{"compound": "ferroelectric orthorhombic hafnium oxide", "system": "nearest-neighbor Mg_Hf–C_O pair, charge +1, spin 1/2, on the O site with 3 Hf at a mean 2.10 Å, about C1 symmetry, nucleus: O with 1 Mg at 2.03 Å and 3 Hf at 2.14 to 2.22 Å, 3.21 Å from the atom with the most spin", "method": "DD-PBE0 on HSE06 geometries", "remark": "the electron may be partly the host's own", "¹⁷O A_iso [MHz]": -8.68, "electron–nuclear dipolar coupling constant T for ¹⁷O (A∥ = A_iso + 2T) [MHz]": -2.09, "¹⁷O quadrupolar coupling constant CQ [MHz]": 1.46, "atomic spin population (Voronoi partitioning) [electrons]": 0.019}